DFT results

* ordered AgTe0.5S1.5 in #9: r²SCAN + spin-orbit coupling undoped Seebeck coefficient (best conducting, 900 K) -559 μV/K, undoped Seebeck coefficient (second, 900 K) -295 μV/K, undoped Seebeck coefficient (third, 900 K) -404 μV/K
* MnFe3Al4 in #123: DFT-r2SCAN mean on site force constant (Mn) 159 N/m, mean on site force constant (Fe) 135 N/m, mean on site force constant (Al) 151 N/m